Within mBJ, monoclinic Ge2SSe3 (space group Cm, monoclinic) is found to have a calculated largest energy gap near the Fermi level of 1.968 eV and a calculated energy gap between occupied and unoccupied states of 1.968 eV.
A neutral indium monovacancy (V_In) in cubic In3RuBa (space group Pm-3m, cubic) (40-atom cell) was studied in MS-PBEl, where its density of states N(E) averaged over approximately EF ± 0.4 eV equals 0.574 states/eV per atom.
monoclinic Ge4Si9C (space group Cm, monoclinic) was studied in DFT-PBEsol, where its calculated band-gap energy equals 0.00 eV.
Within hybrid DFT (HSE06), monoclinic Zn2Ca3Si4(110) surface (space group C2/m, monoclinic) (7.7 Å film) is found to have a calculated band-gap energy of 0.00 eV.
monoclinic AlGaN2(010) surface (space group Cm, monoclinic) (4.7 Å film) was studied in rev-vdW-DF2, where its calculated minimum direct band gap equals 1.572 eV.
A neutral cobalt monovacancy (V_Co) in tetragonal Al2Ni2PtCoMn2 (space group P-4m2, tetragonal) (32-atom cell, from the pure elements) was studied in DFT-PBEsol, where its defect formation energy equals 1.34 eV.
Within DFT (r2SCAN), tetragonal NiMg5(110) surface (space group P4/mmm, tetragonal) (8.8 Å film) is found to have a density of states N(E) averaged over approximately EF ± 0.2 eV of 0.526 states/eV per atom.
Within SevenNet-0 (machine-learned potential), oxygen substituting for boron (O_B) in tetragonal Ir2BaB2 (space group I4/mmm, tetragonal) (1 in 10) is found to have a ΔE_sub of -2.41 eV.
Within DFT-PBEsol, trigonal Nb2ZrHfN4(11-20) surface (space group P3m1, trigonal) (7.6 Å film) is found to have an electron work function of 3.93 eV.
Antimony substituting for arsenic (Sb_As) (9-fold site) in hexagonal Rh6SrAs4 (space group P-6m2, hexagonal) (1 in 12) was studied in r²SCAN+SOC, where its density of states N(E) averaged over approximately EF ± 0.4 eV equals 0.471 states/eV per atom.
A neutral titanium-on-ruthenium antisite defect (Ti_Ru) (next to 2 Al and 6 Ti) in orthorhombic AlRu6Ti5 (space group Immm, orthorhombic) (24-atom cell, from the pure elements) was studied in hybrid DFT (HSE06) (remark: doubtful: it includes the strain energy of another functional's geometry), where its defect formation energy equals 2.70 eV.
orthorhombic CuPd2Zr(100) surface (space group Pmmn, orthorhombic) (9.1 Å film) was studied in r²SCAN+SOC, where its electron work function equals 4.35 eV.
trigonal Th2N2Se(11-20) surface (space group P-3m1, trigonal) (8.0 Å film) was studied in HISS, where its electron affinity χ equals 1.92 eV.
Arsenic substituting for sulfur (As_S) (site 8 of 8) in triclinic TiZrHf2S8 (space group P1, triclinic) (1 in 16) was studied in HSE06+D3(BJ) (remark: doubtful: it includes the strain energy of another functional's geometry), where its ΔE_sub equals 3.17 eV.
orthorhombic Ag2GeSTe2 (space group Cmc2_1, orthorhombic) was studied in PET-OMAD-S (machine-learned potential), where its formation energy equals -0.06 eV/atom.
Sc8Ru2Al (space group Cm) was studied in DFT-PBEsol, where its density of states N(E) averaged over approximately EF ± 0.4 eV equals 0.874 states/eV per atom.
Silicon substituting for aluminum (Si_Al) (site 1 of 4) in monoclinic Al4Ga4N7P (space group Pm, monoclinic) (1 in 8) was studied in DFT (LDA) (remark: doubtful: it includes the strain energy of another functional's geometry), where its ΔE_sub equals 1.75 eV.
Aluminum substituting for gallium (Al_Ga) (site 2 of 6) in monoclinic Ga6As5Sb (space group Pm, monoclinic) (1 in 24) was studied in DFT (r2SCAN), where its ΔE_sub equals -0.33 eV.
tetragonal Ba2TeH2 (space group I4/mmm, tetragonal) was studied in PET-OMAD-S (machine-learned potential) (remark: without LO-TO splitting), where its ω_max(Γ) equals 792 cm^-1.
tetragonal In2Ba4O (space group I4_1/amd, tetragonal) was studied in hybrid DFT (HSE06) (remark: doubtful: it includes the strain energy of another functional's geometry), where its formation energy equals -1.04 eV/atom.
Within DFT (r2SCAN), Zr substituting for Ti in TiAl3 (space group C2/m) (1 in 9) is found to have a cell parameter a of 5.060 angstrom, a unit-cell edge length b of 2.923 angstrom, a lattice parameter c of 9.149 angstrom, an average distance from the dopant site to its 12 nearest neighbors of 2.914 angstrom and a change in average atomic volume of 1.358 %.
A neutral magnesium monovacancy (V_Mg) (12-fold site) in monoclinic Al4Mg8Ca (space group C2/m, monoclinic) (26-atom cell, from the pure elements) was studied in TM (remark: doubtful: it includes the strain energy of another functional's geometry), where its defect formation energy equals 1.11 eV.
Within DFT (r2SCAN), a neutral hafnium interstitial (Hf_i) in hexagonal HfBaAs2 (space group P6_3/mmc, hexagonal) (32-atom cell) is found to have a largest atomic shift in the host crystal of 0.482 angstrom.
Aluminum substituting for tin (Al_Sn) (5-fold site) in tetragonal Sn3Ir4MgSr2 (space group P-4m2, tetragonal) (8.33% Al) was studied in DFT (r2SCAN), where its cell parameter a equals 4.426 angstrom, its lattice parameter c equals 11.04 angstrom, its average distance from the dopant site to its 5 nearest neighbors equals 2.495 angstrom and its change in average atomic volume equals -0.884 %.
Within HSE12, rhombohedral ScSiSe3 (space group R-3, rhombohedral) is found to have a calculated band-gap energy of 2.33 eV.
Within hybrid DFT (HSE06), hexagonal PdY2As2(11-20) surface (space group P6_3mc, hexagonal) (4.2 Å film) (remark: doubtful: this k-mesh is coarse for a metal) is found to have an ionization potential of 4.61 eV.
monoclinic Ga3InAsSb3(010) surface (space group Cm, monoclinic) (13.8 Å film) was studied in BEEF-vdW (remark: doubtful), where its density of states N(E) averaged over approximately EF ± 0.2 eV equals 0.399 states/eV per atom.
Within r²SCAN+SOC, a neutral polonium monovacancy (V_Po) (5-fold site) in monoclinic Lu2CaPo4 (space group P2/m, monoclinic) (28-atom cell, from the pure elements) (remark: doubtful: it includes the strain energy of another functional's geometry) is found to have a defect formation energy of 3.56 eV.
Within HISS, nitrogen substituting for oxygen (N_O) (site 5 of 5) in rhombohedral In2Zn2O5 (space group R3m, rhombohedral) (1 in 20) is found to have a calculated largest energy gap near the Fermi level of 2.135 eV, a calculated energy gap between occupied and unoccupied states of 2.135 eV, a total magnetization of the cell of 1 μ_B and a largest atomic spin magnetic moment of 0.677 μ_B. In the lab, In2Zn2O5 (phase not stated) shows a band gap of 2.9 eV (3.6e+20 carriers per cm³).
trigonal V3TiC2P2(11-20) surface (space group P3m1, trigonal) (6.1 Å film) was studied in hybrid DFT (HSE06) (remark: doubtful: it includes the strain energy of another functional's geometry), where its specific surface energy equals 2.71 J/m².
Within hybrid DFT (HSE06), monoclinic NiPt2Zr3 (space group P2_1/m, monoclinic) is found to have a calculated band-gap energy of 0.00 eV.
hexagonal NpI3(0001) surface (space group P6_3/m, hexagonal) (6.8 Å film) was studied in DFT (r2SCAN) (remark: not the ground state), where its largest atomic spin magnetic moment equals 4.026 μ_B.